First-principles data

zinc-blende CoO [F-43m]; Boltzmann equation in r2SCAN; off-diagonal share of the lattice thermal conductivity at 300 K from r2SCAN Boltzmann transport: 1.71 %; average phonon broadening relative to mode frequency at 300 K from the BTE with the r2SCAN functional: 0.65 %
orthorhombic niobium telluride NbTe3 [Cmcm]; r2SCAN; Fermi velocity (RMS average): 4.74 10⁵ m/s; mean in-plane plasma energy ħω_p from r²SCAN: 3.65 eV
monoclinic AsTeS3 [P2_1/m]; r2SCAN+rVV10; heat of formation: 0.0 eV/atom
Sc2GeO5 [C2/c]; r2SCAN; static dielectric constant κ: 11